Computed values

hexagonal hafnium indium antimonide (Hf10In3Sb3) (P-62m), C_i^×, 32-atom cell, μ_i = μ_i(pure element)
functional: HSE
remark: doubtful: it includes the strain energy of another functional's geometry
formation energy: -2.56 eV

tetragonal intermetallic TaWAu (P4/nmm)
functional: HSE
remark: doubtful: it includes the strain energy of another functional's geometry
formation energy: -0.04 eV per atom

MnP-type ZrTe (Pnma)
functional: WC
density of states within about 0.2 eV of the Fermi level: 0.435 states/eV per atom

Ta11Ru (C2/m), neutral O interstitial, 24-atom cell, Ta-rich
functional: MACE-MPA-0 (machine-learned potential)
formation energy: -2.40 eV

monoclinic strontium calcium zirconium nitride (Sr3CaZr4N8) (C2/m)
functional: HSE03+SOC
remark: doubtful: the cell and its end members may not have kept one structure
energy of mixing from CaZrN2 and SrZrN2 in the Imma structure: 35.65 meV/atom

Sr2Au2PAs (P-6m2), neutral Au-on-As antisite, 24-atom cell, from the pure elements
functional: SCAN+rVV10
formation energy: 1.25 eV

rhombohedral yttrium indium selenide (YInSe2) (R3m), O_i^×, 28-atom cell, μ_i = μ_i(pure element)
functional: MS-PBEl
remark: doubtful: it includes the strain energy of another functional's geometry
formation energy: -2.19 eV

tetragonal Y2VAsO8 (I-4m2)
functional: HSE
bulk modulus: 137 GPa

rhombohedral hafnium zirconium niobium nitride (HfZr2NbN4) (R3m), (11-20)-oriented surface, 7.9 Å thick film
functional: HSE03
density of states within about 0.2 eV of the Fermi level: 0.371 states/eV per atom

VS2 (Cmce), sheet, 2 layers
functional: r2SCAN+D3(BJ)
largest spin moment on one atom: 1.030 μB

trigonal barium cobalt oxide (Ba5Co5O14) (P-3m1), S_O (site 1 of 3), site fraction 1/14
functional: r2SCAN+rVV10
substitution energy: 1.79 eV

orthorhombic intermetallic Fe5Ir(100) slab (Cmmm), 4.0 Å thick film
functional: SevenNet-0 (machine-learned potential)
surface energy: 1.97 J/m²

monoclinic strontium vanadium oxide (Sr2V2O7) (C2/m)
functional: HSE
shortest distance between two atoms: 1.670 Å

rhombohedral intermetallic YScPd4Sn2 (R-3m)
functional: GGA-PBEsol
bulk modulus: 124 GPa

intermetallic Ce2Ru2Al, (010)-cut slab, film thickness ~10 Å
functional: r²SCAN
work function: 2.40 eV

Cu3In2 (P-3m1), (0001) surface, 10.8 Å film
functional: r2SCAN+rVV10
remark: doubtful
density of states within about 0.2 eV of the Fermi level: 0.431 states/eV per atom

cubic intermetallic ScCoPdAl (F-43m)
functional: mBEEF
net magnetic moment: 0.25 μB per atom

rhombohedral cobalt aluminum silicide (Co3Al3Si) (R-3m), Ga_Si, site fraction 1/4
functional: HSE
remark: doubtful: it includes the strain energy of another functional's geometry
substitution energy: 0.38 eV

orthorhombic lithium zinc chloride (LiZnCl3) (Cmc2_1), Cu_Zn, site fraction 1/6
functional: SevenNet-0+D3(BJ) (machine-learned potential)
substitution energy: 2.18 eV

Pt4S2Se3Te3, Bi substituting for Te (site 1 of 3) in a sheet, 1 in 6
functional: r2SCAN+D3(BJ)
remark: doubtful
work function: 4.63 eV

trigonal Sn4S3Se2Te3 (P3m1), V_Se^× (site 2 of 2), calculated in a cell of 36 atoms
functional: r2SCAN+D3(BJ)
remark: doubtful: a reported test of magnetic order or of stability may not show what is said of it
mean outward shift of the defect site's first shell of neighbours: -0.471 Å
largest shift of a host atom: 1.354 Å

hexagonal scandium sulfide (ScS) (P6_3/mmc), (10-10)-oriented surface, 9.2 Å thick film
functional: r²SCAN
density of states within about 0.2 eV of the Fermi level: 0.617 states/eV per atom

orthorhombic magnesium carbide (Mg2C3) (Pnnm), (001)-oriented surface, 5.6 Å thick film
functional: HSE
ionization potential: 3.78 eV

orthorhombic Bi4O4TeS (Cmmm)
functional: GGA-PBEsol
calculated band gap: 0.22 eV

orthorhombic intermetallic Ta4Au(010) slab (Fmmm), 9.0 Å thick film
functional: r²SCAN
mean distance to the nearest neighbour: 2.785 Å
distance between the film's outermost nuclei: 6.748 Å
shortest distance between two atoms: 2.761 Å

SrMnCr2O8 (P-3), Mo substituting for Cr, 1 in 6
functional: GGA-PBEsol
remark: not the ground state
substitution energy: -0.62 eV

monoclinic Mn2Cl2BrI (Cm), In_Mn (next to 3 Br and 3 Cl), site fraction 1/8
functional: SOGGA
remark: doubtful: the moment doesn't fit the electron count, so bands are partly filled on this k-mesh
calculated widest gap near the Fermi level: 0.453 eV
calculated gap between filled and empty levels: 0.000 eV

monoclinic titanium chromium carbide (Ti2Cr2C3) (C2/m), (110)-oriented surface, 11.3 Å thick film
functional: HSE
work function: 2.93 eV

tetragonal zinc aluminum telluride (ZnAl2Te4) (I-4), Hg_Al (site 2 of 2), site fraction 1/10
functional: PET-OMat-S+D3(BJ) (machine-learned potential)
substitution energy: 1.16 eV

tetragonal intermetallic Y3Pd2 (P4/mbm)
functional: HSE12s
density of states within about 0.4 eV of the Fermi level: 0.823 states/eV per atom

hexagonal GaTe (P6_3/mmc), Mn_Ga, site fraction 1/16
functional: r2SCAN+rVV10
net spin moment of the cell: 4.04 μB
largest spin moment on one atom: 4.178 μB

tetragonal rubidium cobalt fluoride (RbCoF3) (P4/mmm), Fe_Co, site fraction 1/6
functional: PBEsol+DMFT
largest lasting moment of a d shell in the paramagnet: 3.893 μB
largest instantaneous moment of a d shell: 3.906 μB